Task: estimate the transition-state theory on rev-vdW-DF2//r2SCAN+rVV10 (no better than guessing on published processes) result for the initial uptake of MoO2Cl2 after the inhibitor methanesulfonic acid (100 Pa; a full layer wherever it stays) on bare Mo(110) versus amorphous Si3N4 with 4.3 NH2 and 4.3 NH per nm² (precursor at 10 Pa) (remark: this method missed its lab check on sticking probabilities; first steps on ideal surfaces, not a film's selectivity; one patch of a glass that a learned potential made; the limits are for a further step that takes 1 s or no time; the slab has a lower form; this approach missed its lab check on selectivity; uptake on Mo(110) is rough; uptake on Si3N4 may be too high).
Answer: log10 uptake-rate ratio, Mo(110) over Si$_3$N$_4$, at 250 °C (lower bound) 1.7, log10 uptake-rate ratio, Mo(110) over Si$_3$N$_4$, at 400 °C (lower bound) -1.7, log10 uptake-rate ratio, Mo(110) over Si$_3$N$_4$, at 550 °C (lower bound) -3.9, upper bound for the uptake rate on Mo(110) relative to that on Si$_3$N$_4$, as log10, at 250 °C 5.1, upper bound for the uptake rate on Mo(110) relative to that on Si$_3$N$_4$, as log10, at 400 °C 4.0 and upper bound for the uptake rate on Mo(110) relative to that on Si$_3$N$_4$, as log10, at 550 °C 3.3